{"compound": "reaction AlH3(N(CH3)3)* → AlH3* + N(CH3)3* on Al/Co-terminated CoAl(110) precovered with 14.3 Al per nm²", "system": "lateral cell area: 0.91 nm²", "method": "harmonic transition-state theory on optB88-vdW//rev-vdW-DF2", "remark": "the same calculation in rev-vdW-DF2 missed its lab check on clean surfaces' barriers; may be too fast, as any rise to the separated fragments isn't counted", "log10 of the forward rate coefficient in s⁻¹ at 200 °C": 7.2, "log10 of the forward rate coefficient in s⁻¹ at 300 °C": 8.4, "log10 of the forward rate coefficient in s⁻¹ at 400 °C": 9.3, "log10 of the reactive sticking coefficient at 300 °C": 0.0}